With DFT (r2SCAN), we obtain for a silicon–oxygen defect pair ($\mathrm{Si_{In}}$–$\mathrm{O_{P}}$) in InP (charge +2, Cs symmetry, local vibrational mode: the 7th highest of 7 found about its light atoms, in a phonon gap) (remark: its lab check passed, but had no case like this; the defect has a further local mode, which wasn't calculated) a harmonic ¹⁶O → ¹⁸O isotope shift for the defect O atom of -2.0 1/cm and an isotopic shift Δν in the harmonic approximation (³⁰Si relative to ²⁸Si at the Si atom of the defect) of -1.9 1/cm.
Calculations on Al on La's site next to Hf on La's site in hexagonal La2O3 (P-3m1) (charge -1, C1 symmetry, local vibrational mode: the 4th highest of 4 found about its light atoms, mainly a stretch of O-Al) with DFT (r2SCAN) (remark: its lab check passed, but had no case like this) yield a ¹⁶O → ¹⁸O isotope shift of the harmonic frequency for an O atom 1.83 Å from the defect Al atom of -15.4 1/cm.
With DFT (r2SCAN), we obtain for Mg on Ga's site next to Si on Ga's site in β-Ga2O3 (C2/m) (charge 0, at a 6-fold site of Ga and a 4-fold site of Ga, C1 symmetry, local vibrational mode: the 2nd highest of 4, mainly a stretch of O-Si) (remark: its lab check passed, but had no case like this) an isotopic shift Δν in the harmonic approximation (³⁰Si relative to ²⁸Si at the Si atom of the defect) of -10.3 1/cm and a ¹⁶O → ¹⁸O isotope shift of the harmonic frequency for an O atom 1.65 Å from the defect Si atom of -16.3 1/cm.
With DFT (r2SCAN), we obtain for a tantalum–nitrogen defect pair ($\mathrm{Ta_{W}}$–$\mathrm{N_{S}}$) in 2H-WS$_{2}$ (P6$_{3}$/mmc, No. 194) (2H polytype, at the measured lattice, charge 0, Cs symmetry, local vibrational mode: the 2nd highest of 4, mainly a stretch of Ta-N) a harmonic ¹⁴N → ¹⁵N isotope shift for the defect N atom of -19.4 1/cm.
Calculations on a vacancy of Zr next to interstitial H in ZrSiO4 (I41/amd) (charge -1, C1 symmetry, local vibrational mode: the highest of 3, mainly a stretch of O-H) with DFT (r2SCAN) yield a H→D isotope shift of the defect's harmonic vibrational frequency of -955.5 1/cm, a harmonic H/D frequency ratio with the defect's H replaced by D of 1.372 and a ¹⁶O → ¹⁸O isotope shift of the harmonic frequency for an O atom 0.98 Å from the defect H atom of -11.8 1/cm.
Calculations on a fluorine–nitrogen defect pair ($\mathrm{F_{i}}$–$\mathrm{N_{Ge}}$) in Ge (at the measured lattice, charge 0, C1 but nearly Cs symmetry, local vibrational mode: the 3rd highest of 4) with DFT (r2SCAN) (remark: the structure may be metastable in r2SCAN) yield a harmonic ¹⁴N → ¹⁵N isotope shift for the defect N atom of -15.9 1/cm.
With DFT (r2SCAN), we obtain for an yttrium–nitrogen defect pair ($\mathrm{Y_{Hf}}$–$\mathrm{N_{O}}$) in HfO$_{2}$ (Pca2$_{1}$, No. 29) (charge +2, at a 3-fold site of O, C1 symmetry, local vibrational mode: the only one) (remark: its lab check passed, but had no case like this) a harmonic ¹⁴N → ¹⁵N isotope shift for the defect N atom of -20.7 1/cm.
With DFT (r2SCAN), we obtain for a silicon–magnesium defect pair ($\mathrm{Si_{Zn}}$–$\mathrm{Mg_{Zn}}$) in ZnO (charge +2, Cs symmetry, local vibrational mode: the highest of 9 found about its light atoms) (remark: its lab check passed, but had no case like this; further local modes may be missing) an isotopic shift Δν in the harmonic approximation (³⁰Si relative to ²⁸Si at the Si atom of the defect) of -12.7 1/cm.
Calculations on a hydrogen–vacancy defect pair ($\mathrm{H_{i}}$–$\mathrm{Vac_{Ge}}$) in rutile GeO$_{2}$ (charge -3, Cs symmetry, local vibrational mode: the highest of 2, mainly a stretch of O-H) with DFT (r2SCAN) yield a H→D isotope shift of the defect's harmonic vibrational frequency of -915.6 1/cm, a harmonic H/D frequency ratio with the defect's H replaced by D of 1.373 and a ¹⁶O → ¹⁸O isotope shift of the harmonic frequency for an O atom 0.99 Å from the defect H atom of -11.1 1/cm.